Computed values

formula & system & theory & remark & result \\
\hline
($\bar{1}$11) facet of monoclinic HfO$_{2}$ bearing 2.3 terminal and 6.9 bridging chlorine atoms per square nanometer & (cyclopentadienyl)tris(dimethylamido)hafnium adsorbed, 1.31 nm² cell & transition-state theory on r2SCAN+rVV10 & not checked against measurements; includes the strain of a crowded layer & Arrhenius desorption activation energy of the intact molecule at 250 °C 0.63 eV; log10 A (s⁻¹), molecular desorption, 250 °C 18.9; common logarithm of k$_{des}$ in s⁻¹ for the molecularly adsorbed species leaving intact at 150 °C 11.4; common logarithm of k$_{des}$ in s⁻¹ for the molecularly adsorbed species leaving intact at 250 °C 12.9 \\
a-SiO$_{2}$ with an OH site density of 4.1 sites/nm² & bis(ethylcyclopentadienyl)ruthenium adsorbed on a full inhibitor layer of (dimethylamino)dimethyl(octyl)silane (bound by SiMe2(nOct)(NMe2) + H* → SiC10H23* + C2H7N; 2.8 per nm²), 1.45 nm² cell & transition-state theory on optB88-vdW//r2SCAN+rVV10 & not checked against measurements; one patch of a glass that a learned potential made; the slab has a lower form; with estimated vibrations & Arrhenius desorption activation energy of the intact molecule at 250 °C 1.32 eV; common logarithm of k$_{des}$ in s⁻¹ for the molecularly adsorbed species leaving intact at 150 °C 2.5; common logarithm of k$_{des}$ in s⁻¹ for the molecularly adsorbed species leaving intact at 250 °C 5.5; common logarithm of k$_{des}$ in s⁻¹ for the molecularly adsorbed species leaving intact at 350 °C 7.6 \\
hydroxylated monoclinic ZrO$_{2}$($\bar{1}$11) with 4.5 bridging OH nm⁻² & MoCl5 adsorbed on a full inhibitor layer of trimethoxy(propyl)silane (bound by Si(nPr)(OMe)3 + H* → SiC5H13O2* + CH4O; 2.3 per nm²), less one molecule per cell,, 1.33 nm² cell & transition-state theory on HSE06-D3(BJ)//r2SCAN+rVV10 & not checked against measurements; with estimated vibrations & Arrhenius desorption activation energy of the intact molecule at 400 °C 1.76 eV; common logarithm of k$_{des}$ in s⁻¹ for the molecularly adsorbed species leaving intact at 250 °C 0.7; common logarithm of k$_{des}$ in s⁻¹ for the molecularly adsorbed species leaving intact at 400 °C 4.6; common logarithm of k$_{des}$ in s⁻¹ for the molecularly adsorbed species leaving intact at 550 °C 7.0 \\
bare Mo(110) & MoF6 adsorbed on a full inhibitor layer of (dimethylamino)trimethylsilane (bound by SiMe3(NMe2) → SiC5H14N* + ½ H2; 2.0 per nm²), less one molecule per cell,, 1.54 nm² cell & transition-state theory on rev-vdW-DF2//r2SCAN+rVV10 & not checked against measurements; with estimated vibrations & Arrhenius desorption activation energy of the intact molecule at 400 °C 3.05 eV; common logarithm of k$_{des}$ in s⁻¹ for the molecularly adsorbed species leaving intact at 250 °C -13.2; common logarithm of k$_{des}$ in s⁻¹ for the molecularly adsorbed species leaving intact at 400 °C -6.6; common logarithm of k$_{des}$ in s⁻¹ for the molecularly adsorbed species leaving intact at 550 °C -2.5 \\
bare Ru(0001) & RuO4 adsorbed on a full inhibitor layer of benzenethiol (bound by PhSH → C6H5S* + ½ H2; 1.9 per nm²), 1.57 nm² cell & transition-state theory on optB88-vdW//r2SCAN+rVV10 & not checked against measurements; with estimated vibrations & Arrhenius desorption activation energy of the intact molecule at 250 °C 1.97 eV; common logarithm of k$_{des}$ in s⁻¹ for the molecularly adsorbed species leaving intact at 150 °C -5.8; common logarithm of k$_{des}$ in s⁻¹ for the molecularly adsorbed species leaving intact at 250 °C -1.3; common logarithm of k$_{des}$ in s⁻¹ for the molecularly adsorbed species leaving intact at 350 °C 1.7 \\
pristine W(110) & MoCl5 adsorbed on a full inhibitor layer of benzenethiol (bound by PhSH → C6H5S* + ½ H2; 2.0 per nm²), less one molecule per cell,, 1.48 nm² cell & transition-state theory on optB88-vdW//r2SCAN+rVV10 & not checked against measurements; with estimated vibrations & Arrhenius desorption activation energy of the intact molecule at 400 °C 6.25 eV; common logarithm of k$_{des}$ in s⁻¹ for the molecularly adsorbed species leaving intact at 250 °C -41.5; common logarithm of k$_{des}$ in s⁻¹ for the molecularly adsorbed species leaving intact at 400 °C -28.1; common logarithm of k$_{des}$ in s⁻¹ for the molecularly adsorbed species leaving intact at 550 °C -19.6 \\
a-Al$_{2}$O$_{3}$ with an OH site density of 7.2 sites/nm² & H2O adsorbed on a full inhibitor layer of acetylacetone (enol) (bound by Hacac + OH* → C5H7O2* + H2O; 3.6 per nm²), 1.11 nm² cell & transition-state theory on r2SCAN+rVV10 & this method missed its lab check on layers' densities and losses; one patch of a glass that a learned potential made; the slab has a lower form & Arrhenius desorption activation energy of the intact molecule at 250 °C 0.78 eV; log10 A (s⁻¹), molecular desorption, 250 °C 16.2; common logarithm of k$_{des}$ in s⁻¹ for the molecularly adsorbed species leaving intact at 150 °C 6.8; common logarithm of k$_{des}$ in s⁻¹ for the molecularly adsorbed species leaving intact at 250 °C 8.6; common logarithm of k$_{des}$ in s⁻¹ for the molecularly adsorbed species leaving intact at 350 °C 9.8; common logarithm of k$_{des}$ in s⁻¹ for the molecularly adsorbed species leaving intact at 450 °C 10.7 \\
amorphous MoO3 with 4.1 OH per nm² (a model of molybdenum's native oxide) & tetrakis(dimethylamido)hafnium adsorbed on a full inhibitor layer of pyridine (bound by pyridine → C5H4N* + H*; 2.0 per nm²), 1.46 nm² cell & transition-state theory on rev-vdW-DF2//r2SCAN+rVV10 & not checked against measurements; one patch of a glass that a learned potential made; with estimated vibrations & Arrhenius desorption activation energy of the intact molecule at 250 °C 0.81 eV; common logarithm of k$_{des}$ in s⁻¹ for the molecularly adsorbed species leaving intact at 150 °C 9.5; common logarithm of k$_{des}$ in s⁻¹ for the molecularly adsorbed species leaving intact at 250 °C 11.3; common logarithm of k$_{des}$ in s⁻¹ for the molecularly adsorbed species leaving intact at 350 °C 12.6 \\